The reaction [C2H6N]* + HfCl4 → Cl* + [C2H6N]HfCl3 at a full inhibitor layer of bis(dimethylamino)dimethylsilane (bound by SiMe2(NMe2)2 → SiC4H12N* + C2H6N*; 1.3 per nm²) on bare W(110) slab (1.48 nm² cell) was studied in r2SCAN+rVV10, where its Hf–N distance between the reacting atoms in the transition state equals 2.05 angstrom, its Hf–Cl distance between the reacting atoms in the transition state equals 2.95 angstrom, its Cl–W distance between the reacting atoms in the transition state equals 3.39 angstrom and its N–W distance between the reacting atoms in the transition state equals 3.26 angstrom.
Within r2SCAN+rVV10, the reaction N-H* + HfCl4 → N-HfCl3* + HCl at a full inhibitor layer of benzenethiol (bound by PhSH + NH2* → C6H5S* + NH3; 3.4 per nm²), less one molecule per cell, on non-crystalline Si3N4 with 4.3 surface NH2 and 4.3 surface NH per square nanometer (1.16 nm² cell) (remark: one patch of a glass that a learned potential made; the slab has a lower form) is found to have a Hf–N distance between the reacting atoms in the transition state of 2.24 angstrom, a shorter forming-or-breaking N-H distance at the TS of 1.07 angstrom, a reacting N-H distance at the transition state (longer of two) of 4.51 angstrom, a Hf–Cl distance between the reacting atoms in the transition state of 3.39 angstrom and a H–Cl distance between the reacting atoms in the transition state of 1.95 angstrom.
The reaction Hf(NEtMe)4 → Hf(NEtMe)3* + NEtMe* (Hf(NEtMe)4 = tetrakis(ethylmethylamido)hafnium) at a full inhibitor layer of acetic acid (bound by AcOH → C2H3O2* + ½ H2; 6.7 per nm²), less one molecule per cell, on bare Cu(111) slab (1.48 nm² cell) was studied in r2SCAN+rVV10 (remark: the inhibitors move aside, over an unknown barrier), where its Hf–N distance between the reacting atoms in the transition state equals 3.03 angstrom and its N–Cu distance between the reacting atoms in the transition state equals 3.07 angstrom.
The reaction [C4H10N]* + HfCl4 → Cl* + [C4H10N]HfCl3 at a full inhibitor layer of butylamine (bound by BuNH2 + OH* → C4H10N* + H2O; 4.2 per nm²) on amorphous HfO2 with 6.7 OH per nm² (1.19 nm² cell) was studied in r2SCAN+rVV10 (remark: one patch of a glass that a learned potential made), where its shorter forming-or-breaking Hf-N distance at the TS equals 2.43 angstrom, its reacting Hf-N distance at the transition state (longer of two) equals 2.91 angstrom, its shorter forming-or-breaking Cl-Hf distance at the TS equals 2.46 angstrom and its reacting Cl-Hf distance at the transition state (longer of two) equals 3.00 angstrom.